Simulation summary

| Compound | Space group | System | Method | Remark | Result |
|---|---|---|---|---|---|
| monoclinic ZrO$_2$ | P2$_1$/c, No. 14 | C–Sr defect pair ($\mathrm{C_{O}}$–$\mathrm{Sr_{Zr}}$), +2 charge state, on the oxygen site with 3 zirconium neighbors between 2.05 and 2.16 Å | r²SCAN | - | Q_Zr (Bader, single atom at r = 4.0 Å from the defect centre) 2.59 e; Q_O (Bader, single atom at r = 4.3 Å from the defect centre) -1.34 e; Q_O (Bader, single atom at r = 4.4 Å from the defect centre) -1.33 e; Q_O (Bader, single atom at r = 4.9 Å from the defect centre) -1.28 e; Q_O (Bader, single atom at r = 5.3 Å from the defect centre) -1.34 e; average Bader charge of 2 O atoms 5.8 Å from the defect center -1.33 e |
| tetragonal Ti$_2$CN | I4$_1$/amd, No. 141 | Zr diffusing by the vacancy mechanism, ordered alloy, substitutional on the Ti site, paired with a Ti vacancy | r²SCAN | - | QTAIM (Bader) net atomic charge of Zr at the saddle point 2.06 e; transition-state zirconium magnetic moment 0 μB; relaxation volume at the saddle point 11.0 Å3; minimum Zr-N distance at the transition state 2.18 Å; minimum Zr-C distance at the transition state 2.19 Å |
| ZrHfO$_4$ | Pc, No. 7 | Ta–vacancy defect pair ($\mathrm{Ta_{Hf}}$–$\mathrm{v_{O}}$), polar orthorhombic phase, Hf and Zr in alternate (001) planes, charge -1, on the O site with 2 Hf at 2.12 to 2.24 Å and 2 Zr at 2.15 to 2.26 Å, atom: Zr with 6 O at 2.06 to 2.27 Å, 2.1 Å from the defect | r²SCAN | the vacancy's electrons may be shared out unevenly | QTAIM atomic charge of Zr in the ground state 2.27 e; Bader charge difference Δq of Zr (defective minus pristine crystal) -0.40 e |
| beta-Si$_3$N$_4$ (0001) (clean surface) | - | Zr atom (bonded to 3 N and C, and to 3 N of the surface) of intact adsorbed ZrCp(NMe2)3, 0.67 nm⁻² coverage | r2SCAN on r2SCAN+rVV10 geometries | the surface is metastable, as it has a lower form; partly dissociated, with a bond stretched by over 18% | atoms-in-molecules (AIM) charge on Zr in the ground state 2.40 e |
| Si(111):F with a single F on every topmost Si atom | - | Zr atom (in Cl3Zr; bonded to 3 Cl, and to 2 F of the surface) of reacted ZrCl4 (split into Cl3FZr (with F from the slab, on F) and Cl (on Si)), 0.87 nm⁻² coverage | r2SCAN on r2SCAN+rVV10 geometries | an idealized termination; other products may be lower; less sure, as electrons probably drifted into a level that the hole pulls down | Bader charge on Zr in the core-hole state, including the charge of the hole 2.41 e; adsorbate's uptake of Bader electrons in response to core ionisation (overstates the charge transfer) 0.27 |
| zircon-type ZrSiO$_4$ | - | F–vacancy defect pair ($\mathrm{F_{O}}$–$\mathrm{v_{O}}$), charge +3, atom: Zr with 7 O at 2.10 to 2.29 Å and 1 F at 2.22 Å, 2.2 Å from the defect | r²SCAN | - | QTAIM atomic charge of Zr in the ground state 2.79 e; Bader charge difference Δq of Zr (defective minus pristine crystal) 0.04 e |
| bixbyite In$_2$O$_3$ | - | Zr–F defect pair ($\mathrm{Zr_{In}}$–$\mathrm{F_{i}}$), charge 0, on the In site with 6 O at 2.13 to 2.23 Å, atom: Zr with 6 O at 2.07 to 2.21 Å and 1 F at 2.12 Å, part of the defect | r²SCAN | - | QTAIM atomic charge of Zr in the ground state 2.68 e |
| single Zr atom inserted into an amorphous SiCN:H network with 39 at.% H | - | total cell charge 0, mean over cells of the lowest-energy site | r²SCAN | the glass is a bond-switching model | net Bader charge of Zr 2.19 e; total magnetization 0.0 μB |
| trigonal Al$_3$Ni$_2$ | P$\bar{3}$m1, No. 164 | substitutional Zr impurity at the Ni site ($\mathrm{Zr_{Ni}}$) | r²SCAN | - | Zr Bader charge 0.93 e; local magnetic moment on Zr 0 μB; relaxation volume 16.1 Å3; minimum Zr-Al distance 2.65 Å; minimum Zr-Ni distance 2.75 Å |
| wurtzite AlN | - | Zr–Zr defect pair ($\mathrm{Zr_{Al}}$–$\mathrm{Zr_{Al}}$), charge -2, atom: Zr with 5 N at 2.10 to 2.64 Å, part of the defect | r²SCAN | - | QTAIM atomic charge of Zr in the ground state 1.41 e |
| Zr substituting for Ni in amorphous Ni$_{50}$Zr$_{50}$ | - | site average | r²SCAN | a learned potential made the glass | net Bader charge of Zr 0.30 e; volume of the Bader basin of Zr 19.6 Å3; magnetic moment of Zr 0 μB; minimum interatomic distance to Zr 2.63 Å |
| Zr substituting for Ta in amorphous Cu$_{50}$Ta$_{50}$ | - | site average | r²SCAN | a learned potential made the glass | net Bader charge of Zr 1.18 e; volume of the Bader basin of Zr 14.2 Å3; magnetic moment of Zr 0 μB; minimum interatomic distance to Zr 2.58 Å |